Simulation summary

Within PBE+D3(BJ), a neutral S vacancy (site 1 of 6) in LiScS2 (P3m1) (36-atom cell, from the pure elements) is found to have an E_form of 3.29 eV.

the LiAsSe2 (010) surface (Cc, monoclinic) (5.4-Å-thick slab) was studied in PBEsol, where its avg. NN distance rNN equals 2.436 Å, its film thickness t from the outermost nuclear positions equals 3.011 Å and its closest atom–atom distance equals 2.344 Å.

Within PET-OMAD-S (machine-learned potential), ordered Mg0.5Zn0.5O (Pmn2_1, orthorhombic) is found to have a volume of 11.9 Å3/atom.

Within rSCAN, a neutral Na interstitial in alpha-NaH2N (Fddd) (32-atom cell) (remark: doubtful) is found to have a net magnetic moment of the simulation cell (spin only) of 0.139 Bohr magnetons and a largest on-site spin moment of 0.003 Bohr magnetons.

A neutral Hf vacancy in HfSiO4 (F-43m) (24-atom cell, from the pure elements) was studied in PBEsol, where its E_form equals 18.00 eV.

the corundum-type Ti2O3 (0001) surface (4.6-Å-thick slab) was studied in WC, where its surface energy per unit area equals 1.40 J m-2.

Within r2SCAN+D3(BJ), N incorporated on the S sublattice (N_S) (site 5 of 7) in W2Mo2S7Te (P3m1, trigonal) (1/21 substitution) is found to have a lattice parameter a of 3.202 Å, a c lattice constant of 25.04 Å, a mean distance between the dopant and its 3 nearest neighbours of 2.013 Å and a change in average atomic volume of -1.051 %.

Within PBE+D3(BJ), an isolated sheet of ordered In0.5Ga0.5S (P6_3mc, hexagonal) (number of layers: 1) (remark: doubtful) is found to have an ionization energy of 6.55 eV.

Within PBE, HfSnGeSiO8 (C2, monoclinic) is found to have a directional harmonic mean hole mass ⟨1/mh*⟩⁻¹ of 5.186 mₑ.

Within PBEsol, Fe incorporated on the Co sublattice (Fe_Co) in TiCoSb (R3m, rhombohedral) ((111) biaxial strain ε∥ = -2% (ordered-cell indexing), 25% Fe) is found to have a lattice parameter a of 4.031 Å, a c lattice constant of 10.34 Å, a mean distance between the dopant and its 8 nearest neighbours of 2.503 Å and a change in average atomic volume of 0.749 %.

Ir3Pd (Pm-3m, cubic) was studied in PBE, where its density of electronic states g(E) within roughly 0.4 eV on either side of the Fermi level equals 1.485 states/eV per atom, its highest zone-center phonon frequency of the computed cell equals 207.7 1/cm, its directionally averaged bare plasma frequency equals 8.033 eV, its product of resistivity and electron mean free path, averaged over directions equals 3.737 10⁻¹⁶ Ω m², its mixing energy relative to Pd and Ir in the Fm-3m structure equals 182.4 meV/atom and its shear modulus (VRH average) equals 141.2 GPa.

Within LAK, an isolated sheet of InBr3 (C2/m, monoclinic) (number of layers: 2) is found to have an ionization energy of 7.67 eV.

Within r2SCAN+D3(BJ), a sheet of Ga2TeSe (P63mc) (2 layers) (remark: doubtful) is found to have a CBM depth below vacuum of 4.39 eV.

A neutral S vacancy (V_S) in CdS (R3m, rhombohedral) ((111) biaxial strain ε = -0.75%, 32-atom cell, Cd-rich limit) was studied in PET-MAD-S 1.6+D3(BJ) (machine-learned potential), where its E_form equals 1.25 eV.

Within PBE, Ru2PtCoAl2 (P4mm) is found to have a net magnetization of 0.40 Bohr magnetons per atom.

A neutral Ti vacancy (V_Ti) (next to 2 C and 4 N) in Ti4CN3 (Pm-3m, cubic) (32-site supercell) was studied in PBE, where its density of electronic states g(E) within roughly 0.4 eV on either side of the Fermi level equals 0.322 states/eV per atom.

Within PBEsol, NaLi3C2O6 (C2/m, monoclinic) (remark: doubtful: it includes the strain energy of another functional's geometry) is found to have an E_form of -1.81 eV per atom.

Within optB88-vdW, a neutral Cl-on-Br antisite defect (Cl_Br) in VBrCl (Cm, monoclinic) (36-site supercell) is found to have a net magnetic moment of the simulation cell (spin only) of 0.000 Bohr magnetons and a largest on-site spin moment of 2.571 Bohr magnetons.

Within PBEsol, a (110) film of YSc2N3 (about 9 Å thick ({100} on the underlying cubic axes), with Al for the outermost Y) is found to have a CBM depth below vacuum of 3.85 eV.

the ordered Hf0.5Zr0.5O2 (010) surface (P2_1/m, monoclinic) (3.6-Å-thick slab) was studied in HSE06@PBE, where its ionization energy equals 7.25 eV.

Within WC, Bi incorporated on the Te sublattice (Bi_Te) (next to 3 V) in WVS2Te2 (P3m1, trigonal) (1/8 substitution) (remark: doubtful: it includes the strain energy of another functional's geometry) is found to have a substitution energy E_sub of 0.83 eV.

Within r2SCAN, Zn3S2Se (R3m, rhombohedral) is found to have a lattice parameter a of 3.872 Å and a c lattice constant of 57.05 Å.

Within LDA, the (101) face of tetrataenite (NiFe) (6.2-Å-thick slab) (remark: doubtful: it includes the strain energy of another functional's geometry) is found to have a surface energy per unit area of 2.92 J m-2.

ZnSn3O4 (I4mm, tetragonal) was studied in PBE+D3(BJ), where its directional harmonic mean hole mass ⟨1/mh*⟩⁻¹ equals 1.198 mₑ.

Sn2TeSe (P4/mmm) was studied in r2SCAN, where its K0 equals 49 GPa.

A neutral Ta vacancy (Vac_Ta) in Ta2VC3 (I4/mmm, tetragonal) (30-atom supercell, elemental reference states) was studied in SevenNet-0 (machine-learned potential), where its E_form equals 3.64 eV.

the rutile TiO2 (110) surface (P4_2/mnm, tetragonal) (9.7-Å-thick slab) was studied in SevenNet-l3i5 (machine-learned potential), where its surface energy per unit area equals 0.69 J m-2. In the lab, TiO2 (rutile, P42/mnm) shows a mean surface energy of 2.2 J/m² (anhydrous surface).

Within LDA, the ordered Nb0.5Ta0.5Mo (110) surface (Fm-3m, cubic) (6.8-Å-thick slab) is found to have a WF of 4.86 eV.

Within PET-OMat-S (machine-learned potential), ZrCrRu2 (P4/mmm, tetragonal) is found to have a volume of 15.5 Å3/atom.

Within PBEsol, Ti2Ni2SiGe (Pmn2_1, orthorhombic) is found to have a density of electronic states g(E) within roughly 0.4 eV on either side of the Fermi level of 0.569 states/eV per atom.

antiperovskite Y3TlC was studied in PBE0, where its calculated max. energy gap near EF equals 1.012 eV and its calculated gap between the highest occupied and lowest unoccupied levels equals 1.012 eV.

LaAl2Pb2 (P-3m1, trigonal) was studied in SevenNet-0 (machine-learned potential), where its volume equals 28.7 Å3/atom.